SnInCu [P4mm, tetragonal], at 4 GPa
functional: DFT-PBEsol
volume change: -5.185 %

Ga2MgTe4 [I422, tetragonal], at 2 GPa
functional: DFT (r2SCAN)
volume change: -5.492 %

ZnHg2SeTe2 [P3m1, trigonal], at 4 GPa
functional: DFT (r2SCAN)
volume change: -7.310 %

ordered Ga0.5Al0.5Se0.75S0.25 [P3m1, trigonal], at 4 GPa
functional: r2SCAN+D3(BJ)
volume change: -8.921 %

ordered Si3.5Ge0.5C3 [R3m, rhombohedral], at 2 GPa
functional: r2SCAN+rVV10
volume change: -4.559 %

Zn3Mg3S2Se4 [P3m1, trigonal], at 4 GPa
functional: hybrid DFT (HSE06)
volume change: -5.802 %

dipalladium silicide [P63/mmc, hexagonal], at 5 GPa
functional: DFT (r2SCAN)
volume change: -2.650 %

germanium(IV) selenide [I-42d, tetragonal], at 6 GPa
functional: hybrid DFT (HSE06)
volume change: -19.37 %

Bi2In2Au5Co [P3m1, trigonal], at 2 GPa
functional: DFT (r2SCAN)
volume change: -2.271 %

ordered WPbS2.5Se1.5 [P3m1, trigonal], at 0.5 GPa
functional: r2SCAN+rVV10
volume change: -1.401 %

Sn5SSe3Te [R3m], at 4 GPa
functional: DFT-PBEsol
volume change: -6.205 %

AlKSe2 [I-42d, tetragonal], at 6 GPa
functional: hybrid DFT (HSE06)
volume change: -16.44 %

Pb3Zn2STe4 [R3m], at 1.5 GPa
functional: DFT (r2SCAN)
volume change: -7.319 %

Cu7Ag [P-6m2, hexagonal], at 9 GPa
functional: DFT (r2SCAN)
volume change: -6.007 %

Pd3Cr [I4/mmm, tetragonal], at 7.5 GPa
functional: DFT (r2SCAN)
volume change: -4.027 %

ordered BaAu3Si0.5Ge0.5 [P4mm, tetragonal], at 4 GPa
functional: DFT (r2SCAN)
volume change: -5.054 %